Simulation summary

Au on Cu's site in amorphous Cu50Ta50, mean over sites by PBEsol on r2SCAN geometries (remark: not checked against measurements; a learned potential made the glass; only 2 sites gave a value; sites were chosen for an easy hop of the host's atom) => binding energy to a neighbouring Cu vacancy (positive if they attract) 0.10 eV, barrier to hop into a neighbouring Cu vacancy 0.56 eV
Al_Cu substitutional defect in amorphous Cu50Ta50, averaged over the different sites by r2SCAN (remark: not checked against measurements; a learned potential made the glass; only 2 sites gave a value; sites were chosen for an easy hop of the host's atom) => binding energy to a neighbouring Cu vacancy (positive if they attract) 0.11 eV, barrier to hop into a neighbouring Cu vacancy 0.71 eV
Rh on Cu's site in amorphous Cu50Ta50, mean over sites by r2SCAN (remark: not checked against measurements; a learned potential made the glass; only 2 sites gave a value; sites were chosen for an easy hop of the host's atom) => binding energy to a neighbouring Cu vacancy (positive if they attract) 0.05 eV, barrier to hop into a neighbouring Cu vacancy 0.82 eV
Ru_Cu substitutional defect in amorphous Cu50Ta50, averaged over the different sites by r2SCAN (remark: not checked against measurements; a learned potential made the glass; only 2 sites gave a value; sites were chosen for an easy hop of the host's atom) => binding energy to a neighbouring Cu vacancy (positive if they attract) 0.04 eV, barrier to hop into a neighbouring Cu vacancy 0.83 eV
W on Cu's site in amorphous Cu50Ta50, mean over sites by PBEsol on r2SCAN geometries (remark: not checked against measurements; a learned potential made the glass; only 1 site gave a value; sites were chosen for an easy hop of the host's atom) => binding energy to a neighbouring Cu vacancy (positive if they attract) -0.11 eV, barrier to hop into a neighbouring Cu vacancy 1.13 eV
Ta_Cu substitutional defect in amorphous Cu50Ta50, averaged over the different sites by r2SCAN (remark: not checked against measurements; a learned potential made the glass; some hops differ from the host atom's; only 2 sites gave a value; sites were chosen for an easy hop of the host's atom) => binding energy to a neighbouring Cu vacancy (positive if they attract) 0.56 eV
Ag_Cu substitutional defect in amorphous Cu50Zr50, averaged over the different sites by r2SCAN (remark: not checked against measurements; a learned potential made the glass; only 2 sites gave a value; sites were chosen for an easy hop of the host's atom) => binding energy to a neighbouring Cu vacancy (positive if they attract) 0.07 eV